Simulation summary

r²SCAN on HSE06 geometries gives Te on O's site in wurtzite ZnO [P63mc] (charge +1, spin 1/2, about C1 symmetry, nucleus: O with 4 Zn at 1.94 to 2.00 Å, 3.37 Å from the atom with the most spin) (remark: in a test radical the isotropic part was over 25% off the all-electron value) a ¹⁷O isotropic hyperfine coupling constant of -19.4 MHz and an anisotropic ¹⁷O hyperfine coupling constant b (A∥ = a + 2b) of -10.7 MHz.
DD-PBE0 on HSE06 geometries predicts that the hydrogen-aluminum pair (H_i–Al_Mg) in B1 MgO (charge +1, spin 1/2, about Cs symmetry, nucleus: O with 1 H at 1.91 Å and 6 Mg at 2.06 to 2.18 Å, 1.91 Å from the atom with the most spin, mean of 2 alike) (remark: this charge is never the stable one) has a ¹⁷O isotropic hyperfine coupling constant of -92.5 MHz, an anisotropic ¹⁷O hyperfine coupling constant b (A∥ = a + 2b) of -21.3 MHz, a ¹⁷O nuclear quadrupole coupling e²Qq/h of -0.60 MHz and a net spin within the atom's Voronoi cell of 0.125 electrons.
r²SCAN on HSE06 geometries predicts that the vacancy-antimony pair (V_Ge–Sb_Ge) in rutile GeO2 (charge -2, spin 1/2, about C1 symmetry, nucleus: O with 2 Ge at 1.77 to 1.78 Å, 2.94 Å from the atom with the most spin) (remark: in a test radical the isotropic part was over 25% off the all-electron value) has a ¹⁷O isotropic hyperfine coupling constant of -8.91 MHz and an anisotropic ¹⁷O hyperfine coupling constant b (A∥ = a + 2b) of -5.13 MHz.
r²SCAN on HSE06 geometries gives bismuth on the hafnium site (Bi_Hf) in monoclinic HfO2 (charge 0, spin 1/2, about C1 symmetry, nucleus: O with 2 Hf at 2.03 to 2.11 Å and 1 Bi at 2.13 Å, 2.13 Å from the atom with the most spin) (remark: this charge is never the stable one; in a test radical the isotropic part was over 25% off the all-electron value) a ¹⁷O isotropic hyperfine coupling constant of -48.7 MHz and an anisotropic ¹⁷O hyperfine coupling constant b (A∥ = a + 2b) of -17.6 MHz.